Q: What does WC give for Al5 As1 P4 [I-4m2, no. 119]?
A: The hole effective mass mh* harmonically averaged over directions is 0.339 m0.

Task: estimate the r2SCAN result for Ga3 N8 Sc5 [Pmmm, no. 47].
Answer: hole effective mass mh* harmonically averaged over directions 0.358 m0

Q: What does vdW-DF2 give for MgBi2F12 [P-1] (remark: doubtful)?
A: The hole effective mass mh* harmonically averaged over directions is 4.549 m0.

Task: estimate the HSE06 result for FeTaO4 (iron(III) tantalate) [F222, no. 22].
Answer: hole effective mass mh* harmonically averaged over directions 1.868 m0 and max. atomic spin moment ms 4.130 μ_B
Experiment gives FeTaO4 (P42/mnm) an ordered moment of 2.96 μB (for Fe, 77 K).

Task: estimate the r2SCAN result for Fr1 S2 Y1 [P6_3/mmc, no. 194].
Answer: hole effective mass mh* harmonically averaged over directions 0.751 m0

Task: estimate the rMS-RPBEl result for Cd3InGa2P3Se3 [Cm].
Answer: hole effective mass mh* harmonically averaged over directions 0.178 m0 and ΔH_mix relative to CdInPSe (R3m) and CdGaPSe (R3m) -2.214 meV per atom

Q: What does PBEsol give for LaScCu2O4 [P-3m1] (remark: doubtful)?
A: The hole effective mass mh* harmonically averaged over directions is 1.481 m0.

Q: What does HSE06 give for Ga5 In3 Sb8 [I-4m2, no. 119]?
A: The hole effective mass mh* harmonically averaged over directions is 0.064 m0 and the ΔH_mix relative to InSb (F-43m) and GaSb (F-43m) is 19.06 meV per atom.